Q: What does GFN1-xTB (tight binding) give for body-centered cubic silver?
A: The E − E_fcc is 40.20 meV/atom.